tetragonal WCaO4; r²SCAN; enthalpy of formation: -2.88 eV atom⁻¹ [experiment: formation enthalpy = -1645.2 kJ/mol, or -2.8418 eV/atom (single crystal, 298 K)]
ulexite (NaCaB5O6(OH)6·5H2O); HSE06+D3; second-order elastic constant C33: 70.4 GPa; second-order elastic constant C44: 19.5 GPa; second-order elastic constant C66: 14.3 GPa